Computed values

Formula; System; Theory; Remark; Gibbs energy barrier at 25 °C (largest rise from the reactants or any minimum reached first) [kJ/mol]; Log10 of the Eyring rate per bond in s⁻¹ (25 °C, 1 mol/L of etchant)
B-O bond cleavage in B(OH)F-OSi(OH)3 (a borosilicate glass cluster model) by F⁻ in aqueous solution; associative pathway, 3 additional explicit waters, etchant concentration 1 mol/L; r2SCAN-D4/SMD//B3LYP-D4; "this method missed its lab check; rough, as its top isn't a saddle"; 90.1; -3.0